Computed values

With HSE06 hybrid DFT, we obtain for rhombohedral KAcPo₂ (space group R-3m) a calculated least direct gap of 2.59 eV, a calculated band gap with spin-orbit coupling of 1.39 eV and a calculated least direct gap with spin-orbit coupling of 1.77 eV.
With r2SCAN meta-GGA, we obtain for orthorhombic TaWMo₄ (space group Cmmm) a volume of 16 Å³/atom.
Calculations on tetragonal KTlBr₂ (space group P4/mmm) with r²SCAN+rVV10 shifted to the HSE06 gap yield a refractive index at long wavelengths of 1.95, an electronic permittivity of 3.80, a refractive index at 589 nm of 2.04, a birefringence at long wavelengths of 0.005, a birefringence at 589 nm of 0.004 and a Abbe number of 14.
With r2SCAN meta-GGA, we obtain for tetragonal La₃Mg₂Zn (space group P4/mmm) a field gradient Vzz (Mg) of 0.15 ×10²¹ V/m², a field gradient's asymmetry (Mg) of 0.00, a quadrupole coupling size (Mg) of 0.738 MHz, a highest NQR line (Mg) of 0.221 MHz, a field gradient Vzz (Zn) of -0.15 ×10²¹ V/m² and a field gradient's asymmetry (Zn) of 0.00.
With r²SCAN+rVV10, we obtain for triclinic KSnSe₃ (space group P-1) an electron mass (at 19° from the normal to the ab plane) of 0.25 m_e, an electron mass (at 10° from a) of 1.0 m_e and an electron mass (at 17° from [01−1]) of 1.1 m_e.
With r²SCAN+rVV10 shifted to the HSE06 gap, we obtain for monoclinic Rb₃Ce₂NdSe₆ (space group C2/m) a refractive index at 589 nm (perpendicular to the ab plane) of 2.05, a refractive index at 589 nm (along a) of 2.16 and a refractive index at 589 nm (along b) of 2.16.
With HSE06 hybrid DFT, we obtain for monoclinic GaPuCl₅ (space group C2/c) a calculated least direct gap of 0.87 eV.
Calculations on monoclinic Ti₈AuSn₂ (space group C2/m) with r2SCAN meta-GGA yield a field gradient Vzz (Sn) of 3.73 ×10²¹ V/m² and a field gradient's asymmetry (Sn) of 0.69.
Calculations on Ta6NbMo2 (space group C2/m) with r2SCAN meta-GGA yield an elastic constant (C44) of 50.8 GPa, an elastic constant (C55) of 69.0 GPa, an elastic constant (C66) of 62.0 GPa, an elastic constant (C15) of 6.7 GPa, an elastic constant (C25) of -0.1 GPa and an elastic constant (C35) of -8.8 GPa.
Calculations on ZrNi6Ge6 (space group P6/mmm) with r2SCAN meta-GGA yield a permittivity at 633 nm (ε1) of 6.1 and a permittivity at 633 nm (ε2) of 24.
With r2SCAN meta-GGA, we obtain for monoclinic Cu₃Ag (space group P2₁/m) a nearest neighbours (Cu–Cu) of 2.51 Å and a nearest neighbours (Cu–Ag) of 2.60 Å.
Calculations on monoclinic BaPuCl₅ (space group C2/c) with r²SCAN+U yield a volume of 38 Å³/atom.
Calculations on monoclinic Rb₂PaU₂Se₆ (space group C2/m) with r²SCAN+rVV10 yield an other spins edge below the valence band top of 2.15 eV and an other spins edge above the conduction band bottom of 0.46 eV.
With r2SCAN meta-GGA, we obtain for orthorhombic Hf₂Mn₂In (space group Cmmm) a quadrupole coupling size (Mn) of 36.6 MHz, a highest NQR line (Mn) of 9.89 MHz, a field gradient Vzz (In) of 13.7 ×10²¹ V/m², a field gradient's asymmetry (In) of 0.63, a quadrupole coupling size (In) of 256 MHz and a highest NQR line (In) of 41.2 MHz.
With r2SCAN meta-GGA, we obtain for Al3O4F (space group Cc) a bulk over shear modulus of 1.65, a longitudinal sound speed of 9.84 km/s, a transverse sound speed of 5.70 km/s, a mean sound speed of 6.32 km/s, a Debye temperature of 907 K and a minimum lattice thermal conductivity of 2.7 W/(m K).
With r2SCAN meta-GGA, we obtain for hexagonal YbAuIn (space group P-62m) an interband ε2 (3 eV) of 9.7 and an interband ε2 (5 eV) of 4.7.
With r²SCAN+U, we obtain for orthorhombic BaTbMn₂O₆ (space group Cmmm) a states at the Fermi level per eV per atom of its element (Ba 5d) of 0.003, a states at the Fermi level per eV per atom of its element (Tb 5d) of 0.009, a states at the Fermi level per eV per atom of its element (Mn 3d) of 0.31 and a states at the Fermi level per eV per atom of its element (O 2p) of 0.075.
Calculations on orthorhombic Ac₂PaSnN₅ (space group Cmc2₁) with r2SCAN meta-GGA yield a nearest neighbours (Sn–N) of 2.07 Å, a nearest neighbours (Pa–N) of 2.29 Å and a nearest neighbours (Ac–N) of 2.63 Å.
With r2SCAN meta-GGA, we obtain for spinel MgSc₂Se₄ (space group Fd-3m) a field gradient's asymmetry (Se) of 0.00.
Calculations on YPt3B (space group P21/m) with r2SCAN meta-GGA yield an absorption of a small sphere in water (400 to 700 nm) of 14 μm²/μm³ and an absorption of a small sphere in water (700 to 1350 nm) of 4.1 μm²/μm³.
With r²SCAN+rVV10, we obtain for tetragonal Ba₂Sr₂Bi₂S (space group I4/mmm) a field gradient Vzz (Ba) of -9.26 ×10²¹ V/m², a field gradient's asymmetry (Ba) of 0.00, a quadrupole coupling size (Ba) of 52.9 MHz, a highest NQR line (Ba) of 26.4 MHz, a field gradient Vzz (Sr) of -11.4 ×10²¹ V/m² and a field gradient's asymmetry (Sr) of 0.14.
With r2SCAN meta-GGA, we obtain for monoclinic Ce₂UNpN₆ (space group P2₁/c) a volume of 15 Å³/atom.
Calculations on NaInGe₂O₆ pyroxene with r2SCAN meta-GGA yield a mean electron effective mass of 0.34 m_e.
Calculations on orthorhombic CuCdPu₂O₈ (space group Cmmm) with r2SCAN meta-GGA yield a nearest neighbours (Pu–O) of 1.88 Å, a nearest neighbours (Cu–O) of 1.95 Å and a nearest neighbours (Cd–O) of 2.09 Å.